Simulation summary

crystal & case & functional & remark & result \\
\hline
capture of a free electron by vapor-phase Fe(CO)$_2$ with dissociation to Fe(CO)⁻ + CO & - & PBE0-D3(BJ)//ωB97X-D3(BJ) & not checked against measurements & thermochemical threshold at 0 K 0.60 eV \\
N$_2$H$_4$(ad) → 2 NH$_2$(ad) on Ir(111) (NH precoverage: 7.8 nm⁻²) & surface cell area 1.03 nm² & rev-vdW-DF2 & this method missed its lab check on clean surfaces' barriers; the barrier may be too high, as the path starts above the reactants' lowest state; the layer rearranges into a higher form than its reference, and a lower one may exist; any barrier to entering the layer is left out & apparent activation barrier, referenced to the gas-phase reactant -0.22 eV \\
substitutional nitrogen (N_O) with additional hydrogen near the a-HfO$_2$/a-InGa$_3$Zn$_2$O$_8$ heterointerface & depth in a-InGa$_3$Zn$_2$O$_8$ = 6.4 Å, relative to interface 1 & HSE06 & one site in one model; the passivant doesn't stay bonded at the defect & net spin magnetic moment in charge state 0 0.00 μB \\
the first intermediate in the aqueous cleavage of the Si-N bond of Si(NHSiH3)2F-NHSiH3 (a cluster model of silicon nitride) by HF2⁻ with NH4⁺ & 3 further explicit waters, etchant at 1 mol/L, its parts already together, associative path; at this point: adduct & ωB97M-V/SMD//B3LYP-D4 & - & Si-N Wiberg bond order (bond to the leaving group) 0.76; IAO charge on the central Si atom 1.81 e; partial charge on the leaving nitrogen from intrinsic atomic orbital analysis -1.17 e \\